Formula  Space group  Case  Method  Isomer shift against CaSnO3 or SnO2 (Sn) [mm/s]  Quadrupole splitting (Sn) [mm/s]  Field gradient Vzz (Sn) [×10²¹ V/m²]  Field gradient's asymmetry (Sn)
Ca-Pd-Sn compound Ca5Pd6Sn  Immm, #71  119Sn Mössbauer effect  r2SCAN  1.62  0.19  -2.25  0.32
Y-Cu-Sn compound Y12Cu5Sn  Immm, #71  119Sn Mössbauer effect  r2SCAN  1.67  -0.45  5.02  0.74
Sc4AuSnN  Cmcm  119Sn Mössbauer spectrum  r2SCAN  1.80  0.29  -3.51  0.07
FeSnSbO6  P42nm, #102  119Sn Mössbauer effect  r2SCAN  0.06  -0.46  5.00  0.81
rubidium tin antimonide (Rb3SnSb3)  Cm, #8  119Sn Mössbauer effect  r2SCAN+rVV10  2.38  1.32  -15.5  0.35
La8AgSn2  C2/m  119Sn Mössbauer spectrum  r2SCAN  1.84  -0.39  4.54  0.46
La-Sc-Pd-Sn compound LaScPd2Sn2  P-3m1, #164  119Sn Mössbauer effect  r2SCAN  1.71  -0.93  11.2  0.00
Ca-Sn-Bi compound Ca2Sn3Bi3  P-62m, #189  119Sn Mössbauer effect  r2SCAN+rVV10  2.72  0.75  -8.79  0.44